Hf5ZrN6 in C2/m by DFT (PBE) → formation enthalpy -1.8 eV atom⁻¹
Li2ClBr in R-3m, neutral Cl-on-Br antisite, 28-atom cell by r2SCAN meta-GGA → computed largest energy gap near the Fermi level 5.940 eV, computed HOMO-LUMO energy gap ΔEHL 5.940 eV
gamma-TiAl in P4/mmm, B substituting for Al, 25% B by revPBE → density of states N(E) averaged over approximately EF ± 0.4 eV 0.812 states/eV per atom
Cr₂GeSnTe₆, 2D sheet by HSE06 hybrid DFT (remark: doubtful: it includes the strain energy of another functional's geometry) → enthalpy of mixing from the two-dimensional end members GeCrTe₃ and SnCrTe₃ of the same structure type 5.371 meV/atom
tetragonal ordered KBr₀.₅I₀.₅(110) in No. 123, 11.9 Å film by PBE+rVV10L (remark: doubtful: it includes the strain energy of another functional's geometry) → surface formation energy 0.2 J/m2
tetragonal gallium bismuthide (GaBi) in No. 129, Cd_{Ga} defect, 12.5% Cd by DFT-LDA → density of states N(E) averaged over approximately EF ± 0.4 eV 0.407 states/eV per atom
wolframite-type ScNbO4 in P2/c, (001) surface, 10.1 Å film by r2SCAN meta-GGA → ⟨dNN⟩ 1.921 angstrom, slab thickness d between the centres of the outermost atoms 9.333 angstrom, shortest interatomic distance d_min 1.814 angstrom
tetragonal CuO₂Sn in No. 99 by DFT-LDA (remark: doubtful: it relaxed to a cell whose proportions differ from the given one's by over 8%) → volume per atom 14 Å^3/atom